DFT results

crystal, symmetry, functional, bulk modulus K [GPa], experimental value
hexagonal HfB2, -, DFT (PBEsol), 266, bulk modulus = 222 GPa
α-Ti, No. 194, DFT (PBEsol), 119, "bulk modulus = 107 GPa (hcp, polycrystal)"
Cs4HfGeCl12, No. 166, PET-OMat-S (machine-learned potential), 9, -
rutile GeO2, P42/mnm, MACE-MPA-0 (machine-learned potential), 204, "bulk modulus = 257.6 GPa (rutile, ultrasonics)"